DFT (r2SCAN) gives an extra F atom at the dangling bond of a Si atom bound to three C atoms in the vicinity of the SiO₂/4H-SiC(112̄0) interface (depth 0.8 Å in 4H-SiC, interface 2) (remark: one site in one model; the site was built around H, so may be tight; a lower structure may be missing; not checked against measurements) a binding energy (positive if bound) relative to interstitial F 5.7 Å into the 4H-SiC (Fermi level at the VBM of 4H-SiC) of 5.11 eV, a binding energy (positive if bound) relative to interstitial F 5.7 Å into the 4H-SiC (Fermi level at mid-gap of 4H-SiC) of 6.12 eV and a binding energy (positive if bound) relative to interstitial F 5.7 Å into the 4H-SiC (Fermi level at the CBM of 4H-SiC) of 4.78 eV.